Computed values

At the r2SCAN+rVV10 level, an F atom (in a molecule with no bond to the surface; bonded to Br) of intact adsorbed BrF3 on hydroxylated α-cristobalite SiO2(101) (single silanols, 4.9 OH/nm²) (surface coverage 0.61 nm⁻²) shows a bond length F-Br of 1.76 Å and a height above the adsorbate-free surface's top heavy atom of 2.3 Å.